Simulation summary

formula, symmetry, case, theory, remark, result, lab value
ScGaCO, R-3m, -, r²SCAN, -, average volume per atom 12.0 Å³/atom, -
In2Te5, I4/m, -, r²SCAN, -, mean electronic dielectric constant ε_∞ 11.39; static refractive index n(0) averaged over directions 3.376, -
Ca2Ni3As, R-3m, on the lattice of Ca2Rh3As, r²SCAN, -, calculated E_gap 0.00 eV, -
Ca3MnC4, C2/m, -, MACE-MPA-0 (machine-learned potential), -, bulk elastic modulus 60 GPa, -
Rb5K3S4, Pm, -, PET-MAD-S 1.6 (machine-learned potential), -, lowest Γ-point phonon frequency excluding acoustic modes (imaginary reported as negative) 38.45 1/cm, -
Ga2Al5P4Sb3, R3m, "+4.5% biaxial strain in (11-20), no Poisson relaxation", r²SCAN, without LO-TO splitting, highest-frequency Γ mode without LO–TO splitting 405 1/cm, -
Al8Ga, I4/mmm, -, LDA, -, N(E) within ~0.2 eV of E_F 0.416 states/eV per atom, -
PbB2ZrS5O, P1, -, r²SCAN, -, mean electronic dielectric constant ε_∞ 7.032; static refractive index n(0) averaged over directions 2.652, -
CaCuZn2, R3m, -, GGA-PBEsol, -, resistivity ρ at 300 K 11.7 μΩ-cm, -
ordered Ge0.5Si0.5C, P-4m2, at p = 10 GPa, r²SCAN, -, average volume per atom 10.6 Å³/atom, -
Ti3MoCuNi, I4/mmm, -, GGA-PBEsol, -, N(E) within ~0.4 eV of E_F 1.088 states/eV per atom; maximum zone-centre phonon frequency ω_max of the modelled cell 292.2 1/cm, -
ordered CdSnP1.5Sb0.5, C2, -, GGA-PBEsol, -, formation enthalpy -0.05 eV/atom, -
ordered Mg0.5Hg0.5S0.75Se0.25, R3m, -, SOGGA, -, formation enthalpy -0.72 eV/atom, -
CaAl2P2, R-3m, -, GGA-PBEsol, -, "lowest Γ-point phonon frequency excluding acoustic modes (imaginary reported as negative) 119.2 1/cm; direction-averaged lattice contribution to the thermal conductivity at 300 K 17.91 W/m·K; κ_L (⊥ c, 300 K) 19.09 W/m·K; κ_L along the c axis at 300 K 15.57 W/m·K; directionally averaged lattice thermal conductivity at 300 K without isotope scattering 18.18 W/m·K", -
Cu2GaScS4, I-42m, -, LDA, -, harmonic average of the effective mass of holes over crystal directions 1.083 m_e, -
Ga3AlN3Sb, Cm, lattice parameters set to In3AlN3Sb values, PET-MAD-S 1.6 (machine-learned potential), -, lowest Γ-point phonon frequency excluding acoustic modes (imaginary reported as negative) -25.76 1/cm, -
Ni5AuSn6, R-3, -2.25% (0001) biaxial strain, r²SCAN, without LO-TO splitting, highest-frequency Γ mode without LO–TO splitting 243 1/cm, -
ordered In0.5Al0.5P0.75As0.25, R3m, -, r²SCAN, -, "calculated direct gap E_g,dir 1.495 eV", -
Al5AsSb4, R3m, at 1.5 GPa, PET-MAD-S 1.6 (machine-learned potential), -, "direction-averaged lattice contribution to the thermal conductivity at 300 K 29.18 W/m·K; κ_L (⊥ c, 300 K) 31.67 W/m·K; directionally averaged lattice thermal conductivity at 300 K without isotope scattering 29.64 W/m·K", -
CaZr2TeO8, Cmmm, -3% (001) biaxial strain, HSEsol, without LO-TO splitting, highest-frequency Γ mode without LO–TO splitting 887 1/cm, -
ordered BeZnTe0.5Se1.5, Pm, +1% (100) biaxial strain, GGA-PBEsol, -, lowest Γ-point phonon frequency excluding acoustic modes (imaginary reported as negative) 52.08 1/cm; mean electronic dielectric constant ε_∞ 7.128; static refractive index n(0) averaged over directions 2.670, -
ordered Mg0.2Zn0.8S, I-4, -, PBEsol+D3(BJ), doubtful: it includes the strain energy of another functional's geometry, formation enthalpy -0.99 eV/atom, -
Sr3SeTe2, P-3m1, -, GGA-PBEsol, -, mass density 4.883 g/cc; mean nearest-neighbour (NN) spacing 3.214 Å; unit cell dimension a 4.569 Å; length of lattice vector c 11.23 Å; average distance from the Sr site to its 6 nearest neighbors 3.236 Å, -
TiNbRu3Al, Amm2, -, r2SCAN+SOC, doubtful: it includes the strain energy of another functional's geometry, formation enthalpy -0.73 eV/atom, -
CaCu5-type SrPt5, -, -2.4% (10-10) biaxial strain, HSE, -, lowest Γ-point phonon frequency excluding acoustic modes (imaginary reported as negative) 69.36 1/cm, -
D019 Fe3Ga, -, -0.8% (10-10) biaxial strain, r²SCAN, -, N(E) within ~0.2 eV of E_F 0.584 states/eV per atom; spin polarization around the Fermi energy -31.49 %; maximum local spin moment 2.639 μB; energy relative to the unstrained structure 1.162 meV atom⁻¹; average in-plane stress (tensile positive) -1.723 GPa, "unstrained Fe3Ga (Fm-3m): ordered moment 1.5 μB (for Fe, 298 K, site A)"
Co2HfGa, P4/mmm, -3% (001) biaxial strain, MACE-MPA-0 (machine-learned potential), -, energy relative to the unstrained structure 14.45 meV atom⁻¹; average in-plane stress (tensile positive) -5.758 GPa, -
Pt2Cu3, R-3m, -, PBEsol+SOC, -, N(E) within ~0.2 eV of E_F 0.386 states/eV per atom, -
CsLiMgS2, I-4m2, -, LDA, -, formation enthalpy -1.51 eV/atom, -
InAl3Sb2As2, R3m, on the lattice of InGa3Sb2As2, PET-OMAD-S (machine-learned potential), -, lowest Γ-point phonon frequency excluding acoustic modes (imaginary reported as negative) 35.46 1/cm, -
Cs4HFBr2, P2/m, -, SevenNet-0 (machine-learned potential), -, formation enthalpy -1.63 eV/atom, -
TiMoCu2, Imm2, on the lattice of TiMoAl2, r2SCAN+D3(BJ)-ATM, -, N(E) within ~0.2 eV of E_F 1.176 states/eV per atom; mean magnitude of the group velocity on the Fermi surface 1.785 10⁵ m/s, -